Computed values

At the r2SCAN molecular dynamics level, the recoil ejection of SiBr from the surface of (100)-oriented Si slab with a 2×1 reconstruction and every dimer atom singly terminated by Br (17.36 eV center-of-mass recoil of SiBr along the outward normal, with its Si atom 2.10 Å below the highest atom and 3 Si-Si bonds to the substrate, cell area 1.18 nm², T = 0 K, one trajectory) shows a magnetisation integrated within the SiBr group's atomic spheres at t = 9.39 fs of 0.00 μB, a magnetisation integrated within the SiBr group's atomic spheres at t = 19.23 fs of 0.00 μB, a magnetisation integrated within the SiBr group's atomic spheres at t = 29.38 fs of 0.00 μB, a magnetisation integrated within the SiBr group's atomic spheres at t = 39.95 fs of 0.21 μB, a magnetisation integrated within the SiBr group's atomic spheres at t = 52.88 fs of 0.12 μB and a magnetisation integrated within the SiBr group's atomic spheres at t = 64.61 fs of 0.08 μB.